Calculated properties

Q: What does r2SCAN+rVV10 give for AgC4NH3I (P-1)?
A: The elastic constant (C11) is 26.8 GPa, the elastic constant (C12) is 12.6 GPa, the elastic constant (C13) is 14.8 GPa, the elastic constant (C22) is 14.7 GPa, the elastic constant (C23) is 12.7 GPa and the elastic constant (C33) is 25.5 GPa.

Q: What does DFT-r2SCAN give for Tl2PdRhLi4 (P-4m2, no. 115)?
A: The states at the Fermi level per eV per atom of its element (Rh 4d) is 0.78, the states at the Fermi level per eV per atom of its element (Pd 4d) is 0.21, the states at the Fermi level per eV per atom of its element (Tl 6s) is 0.063 and the states at the Fermi level per eV per atom of its element (Tl 6p) is 0.76.

Q: What does r2SCAN+U give for PuBaCl4 (C2/c, no. 15)?
A: The other spins edge below the valence band top is 3.90 eV and the other spins edge above the conduction band bottom is 0.80 eV.

Task: estimate the DFT-r2SCAN result for Zn3Ba3Si2 (Cmcm, no. 63).
Answer: nearest neighbours (Zn–Si) 2.50 Å, nearest neighbours (Ba–Zn) 3.28 Å and nearest neighbours (Ba–Si) 3.39 Å